Task: estimate the rMS-RPBEl result for the (110) surface of TiPdZn2 (F-43m) (8.6 Å film) (remark: doubtful: it includes the strain energy of another functional's geometry).
Answer: E_surf 1.6 J m-2

Task: estimate the PBEsol+DMFT result for the (11-20) surface of BaNiGa2 (R-3m) (4.1 Å film).
Answer: largest paramagnetic-state d-shell local moment at long times 0.086 Bohr magnetons, largest instantaneous d-shell magnetic moment 0.969 Bohr magnetons and quasiparticle mass enhancement 1/Z 1.127

Task: estimate the MS0 result for Pb_Ga in tetragonal lithium indium gallium sulfide Li2InGaS4 (I-4) (1-in-4 replacement) (remark: doubtful: the moment doesn't fit the electron count, so bands are partly filled on this k-mesh).
Answer: total magnetic moment per cell 0.776 Bohr magnetons and largest on-site spin moment 0.109 Bohr magnetons

Task: estimate the HSE06 result for a (11-20)-oriented surface of rhombohedral ZnAlAsS (R3m) (9.8 Å slab).
Answer: calculated direct band gap 2.763 eV